Calculated properties

We ran r²SCAN on an O atom (neighbours Ga at 1.84 Å (which has 4 O), Zn at 1.89 Å (2 O), Zn at 1.98 Å (4 O); 3.25 Å from the defect) at an O vacancy holding one H (charge +1; as H on metal; the missing O was bonded to 1 Ga and 2 Zn; nearest metals Zn at 1.8 Å, Zn at 2.6 Å, Ga at 3.5 Å, Zn at 3.6 Å and Zn at 3.6 Å) in InGaZnO4 (amorphous) (remark: such values missed their lab check; a learned potential made the glass; includes a lasting rearrangement of the glass) and found that its ¹⁷O quadrupole coupling C_Q (eQV_zz/h) is 3.64 MHz and its ηQ is 0.65.